First-principles data

## B1 magnesium oxide, F_O–Ga_Mg complex, charge +1, spin 1/2, about C4v symmetry, nucleus: O with 5 Mg at 2.09 to 2.13 Å and 1 Ga at 2.15 Å, 2.15 Å from the atom with the most spin, mean of 4 alike
r2SCAN on HSE06 geometries results
remark: this charge is never the stable one
¹⁷O C_Q: -1.54 MHz
local spin population from Voronoi analysis: 0.087 electrons

## monoclinic hafnium oxide, Ba_Hf–Ti_Hf complex, charge -1, spin 1/2, about C1 symmetry, nucleus: O with 3 Hf at 2.05 to 2.11 Å, 2.59 Å from the atom with the most spin
r2SCAN on HSE06 geometries results
remark: this charge is never the stable one
¹⁷O C_Q: -0.53 MHz
local spin population from Voronoi analysis: 0.033 electrons

## monoclinic zirconia (P21/c, no. 14), Si_Zr–Ti_Zr complex, charge -1, spin 1/2, about C1 symmetry, nucleus: O with 1 Ti at 2.01 Å and 2 Zr at 2.08 to 2.12 Å, 2.01 Å from the atom with the most spin
r2SCAN on HSE06 geometries results
¹⁷O C_Q: -1.08 MHz
local spin population from Voronoi analysis: 0.009 electrons

## α-Al2O3 (R-3c), Hf on Al's site next to Si on Al's site, charge -1, spin 1/2, about C3 symmetry, nucleus: O with 4 Al at 1.86 to 1.98 Å, 3.0 Å from the atom with the most spin, mean of 3 alike
r2SCAN on HSE06 geometries results
remark: this charge is never the stable one
¹⁷O C_Q: 2.26 MHz
local spin population from Voronoi analysis: 0.042 electrons

## h-boron nitride (P63/mmc, no. 194), O_N–Si_B complex, at the measured lattice, charge -1, spin 1/2, about C1 symmetry, nucleus: O with 2 B at 1.39 to 1.40 Å, part of the defect, 2.37 Å from the atom with the most spin
r2SCAN on HSE06 geometries results
remark: this charge is never the stable one
¹⁷O C_Q: -5.37 MHz
local spin population from Voronoi analysis: 0.080 electrons

## zircon-type hafnium silicate, point defect Ni_Hf, charge 0, spin 1, about C1 symmetry, nucleus: O with 1 Si at 1.61 Å, 1 Ni at 2.02 Å and 1 Hf at 2.08 Å, 2.02 Å from the atom with the most spin
r2SCAN on HSE06 geometries results
¹⁷O C_Q: -2.92 MHz
local spin population from Voronoi analysis: 0.064 electrons

## tetragonal strontium titanate (I4/mcm, no. 140), point defect Ru_Ti, charge 0, spin 1, about C1 symmetry, nucleus: O with 1 Ti at 1.94 Å, 1 Ru at 1.99 Å and 4 Sr at 2.72 to 2.78 Å, 1.99 Å from the atom with the most spin
r2SCAN on HSE06 geometries results
remark: some of the distortion may be the host's own
¹⁷O C_Q: -4.05 MHz
local spin population from Voronoi analysis: 0.051 electrons

## hexagonal lanthanum oxide, N_O–N_O complex, charge +2, spin 1, on the O site with 6 La at a mean 2.73 Å and the O site with 4 La at a mean 2.39 Å, about Cs symmetry, nucleus: O with 4 La at 2.36 to 2.42 Å, 3.15 Å from the atom with the most spin, mean of 2 alike
hybrid DFT (HSE06) results
remark: the sign means little, as η is near 1
¹⁷O C_Q: 0.49 MHz
asymmetry parameter η: 0.99